When a neutral Si-on-Rh antisite in LaRhSiN (space group P4/nmm) (32-atom cell, from the pure elements) is calculated with r²SCAN+D3(BJ)-ATM, the energy of formation is 2.1 eV.
We ran PET-MAD-S 1.6+D3(BJ) (machine-learned potential) on a neutral Sr-on-Y antisite in SrYCuS3 (space group Cmcm) (36-atom cell, from the pure elements) and found that its energy of formation is 1.7 eV.
We ran SCAN+rVV10 on a neutral zinc vacancy defect (site 4 of 4) in Mg₂Zn₄S₃Se₃ (space group Cm) (24-atom host supercell, chemical potentials taken from the elemental phases) (remark: doubtful: it includes the strain energy of another functional's geometry) and found that its energy of formation is 3.9 eV.
When a neutral gold vacancy defect in La₂AuCu₂ (space group P4/mbm) (30-atom host supercell, chemical potentials taken from the elemental phases) is calculated with mBEEF (remark: doubtful: it includes the strain energy of another functional's geometry), the energy of formation is 2.1 eV.
When a neutral niobium self-interstitial in CaNb₃O₈ (space group Cm) (36-atom host supercell, chemical potentials taken from the elemental phases) is calculated with PBEsol, the energy of formation is 1.4 eV.
When a neutral scandium vacancy defect (site 1 of 2) in Y₂Sc₄InN₇ (space group C2/m) (42-atom host supercell, chemical potentials taken from the elemental phases) is calculated with AM05 (remark: doubtful: it includes the strain energy of another functional's geometry), the energy of formation is 9.3 eV.
When a neutral Pt vacancy (next to 4 Pt and 8 Zn) in Pt3AuZn2 (space group P4/mmm) (24-atom cell, from the pure elements) is calculated with PBEsol, the energy of formation is 1.2 eV.
When a neutral tellurium self-interstitial in Sn₃Te₄ (space group R-3m) (28-atom supercell, Sn-rich conditions) is calculated with r²SCAN+rVV10 (remark: doubtful), the energy of formation is 1.1 eV.
We ran HSE06 on a neutral silver-on-phosphorus antisite defect in AgCd₃PS₆ (space group Cc) (44-atom host supercell, chemical potentials taken from the elemental phases) (remark: doubtful: it includes the strain energy of another functional's geometry) and found that its energy of formation is 4.0 eV.
When a neutral lead-on-cadmium antisite defect (site 1 of 4) in PbCd₂Te₃ (space group P1) (36-atom host supercell, chemical potentials taken from the elemental phases) is calculated with SevenNet-0 (machine-learned potential), the energy of formation is 0.2 eV.
When a neutral iridium vacancy defect in Y₂Ir₃Ga (space group P6₃/mmc) (36-atom host supercell, chemical potentials taken from the elemental phases) is calculated with PBEsol, the energy of formation is 2.3 eV.
We ran r²SCAN+SOC on a neutral silicon vacancy defect (4-fold site) in La₂Ir₄CuSi₃ (space group P-4m2) (30-atom host supercell, chemical potentials taken from the elemental phases) (remark: doubtful: it includes the strain energy of another functional's geometry) and found that its energy of formation is 2.4 eV.